Calculated properties

We ran r²SCAN on V5Mo in Cmmm and found that its elastic stiffness constant C11 is 227 GPa, its elastic stiffness constant C12 is 162 GPa, its elastic stiffness constant C13 is 118 GPa, its elastic stiffness constant C22 is 240 GPa, its elastic stiffness constant C23 is 109 GPa and its elastic stiffness constant C33 is 276 GPa. When delafossite SmCuO2 is calculated with r²SCAN, the elastic stiffness constant C11 is 182 GPa, the elastic stiffness constant C12 is 70.3 GPa, the elastic stiffness constant C13 is 91.8 GPa, the elastic stiffness constant C33 is 255 GPa, the elastic stiffness constant C44 is 11.7 GPa and the elastic stiffness constant C14 is -2.1 GPa. When bismuth metaphosphate in P21/c is calculated with r²SCAN, the elastic stiffness constant C46 is -3.8 GPa. When CaIn2P2 in P63/mmc is calculated with r²SCAN, the elastic stiffness constant C11 is 119 GPa, the elastic stiffness constant C12 is 31.7 GPa, the elastic stiffness constant C13 is 30.9 GPa, the elastic stiffness constant C33 is 115 GPa and the elastic stiffness constant C44 is 34.6 GPa. When Ba3YSb2O9 in P-3m1 is calculated with r²SCAN, the elastic stiffness constant C11 is 248 GPa, the elastic stiffness constant C12 is 84.3 GPa, the elastic stiffness constant C13 is 86.7 GPa, the elastic stiffness constant C33 is 230 GPa, the elastic stiffness constant C44 is 89.0 GPa and the elastic stiffness constant C14 is -10.0 GPa. When LaPt2Ge in Cmcm is calculated with r²SCAN, the elastic stiffness constant C11 is 149 GPa, the elastic stiffness constant C12 is 111 GPa, the elastic stiffness constant C13 is 89.6 GPa, the elastic stiffness constant C22 is 183 GPa, the elastic stiffness constant C23 is 133 GPa and the elastic stiffness constant C33 is 166 GPa. We ran r²SCAN on Sc5Hf in Amm2 and found that its elastic stiffness constant C11 is 115 GPa, its elastic stiffness constant C12 is 32.0 GPa, its elastic stiffness constant C13 is 37.7 GPa, its elastic stiffness constant C22 is 121 GPa, its elastic stiffness constant C23 is 43.8 GPa and its elastic stiffness constant C33 is 112 GPa. When Dy3Pt2Ga9 in Immm is calculated with r²SCAN, the elastic stiffness constant C44 is 74.4 GPa, the elastic stiffness constant C55 is 84.0 GPa and the elastic stiffness constant C66 is 40.4 GPa. We ran r2SCAN+rVV10 on C8H18N3OP in P-1 and found that its elastic stiffness constant C11 is 27.7 GPa, its elastic stiffness constant C12 is 5.5 GPa, its elastic stiffness constant C13 is 3.9 GPa, its elastic stiffness constant C22 is 18.6 GPa, its elastic stiffness constant C23 is 5.4 GPa and its elastic stiffness constant C33 is 27.7 GPa. When SrIr2Ga5 in Immm is calculated with r²SCAN, the elastic stiffness constant C44 is 34.6 GPa, the elastic stiffness constant C55 is 33.1 GPa and the elastic stiffness constant C66 is 49.2 GPa. We ran r²SCAN on LaFeAs2 in Pmma and found that its elastic stiffness constant C11 is 154 GPa, its elastic stiffness constant C12 is 42.3 GPa, its elastic stiffness constant C13 is 61.3 GPa, its elastic stiffness constant C22 is 138 GPa, its elastic stiffness constant C23 is 62.3 GPa and its elastic stiffness constant C33 is 142 GPa. We ran r²SCAN on LaAs3 in C2/m and found that its elastic stiffness constant C44 is 32.2 GPa, its elastic stiffness constant C55 is 36.7 GPa, its elastic stiffness constant C66 is 43.3 GPa, its elastic stiffness constant C15 is -11.3 GPa, its elastic stiffness constant C25 is 5.5 GPa and its elastic stiffness constant C35 is -9.2 GPa. When MgNiP4O12 in C2/c is calculated with r2SCAN+U, the elastic stiffness constant C11 is 98.5 GPa, the elastic stiffness constant C12 is 36.6 GPa, the elastic stiffness constant C13 is 39.9 GPa, the elastic stiffness constant C22 is 149 GPa, the elastic stiffness constant C23 is 66.6 GPa and the elastic stiffness constant C33 is 120 GPa. When Sc3Ni2In in P4/mmm is calculated with r²SCAN, the elastic stiffness constant C11 is 155 GPa, the elastic stiffness constant C12 is 60.0 GPa, the elastic stiffness constant C13 is 79.4 GPa, the elastic stiffness constant C33 is 119 GPa, the elastic stiffness constant C44 is 52.9 GPa and the elastic stiffness constant C66 is 45.2 GPa. When Mg2RhPd in P4/mmm is calculated with r²SCAN, the elastic stiffness constant C11 is 179 GPa, the elastic stiffness constant C12 is 84.7 GPa, the elastic stiffness constant C13 is 85.2 GPa, the elastic stiffness constant C33 is 179 GPa, the elastic stiffness constant C44 is 69.9 GPa and the elastic stiffness constant C66 is 71.7 GPa. When TiPd2Zn in Fm-3m is calculated with r²SCAN, the elastic stiffness constant C11 is 182 GPa, the elastic stiffness constant C12 is 162 GPa and the elastic stiffness constant C44 is 75.4 GPa.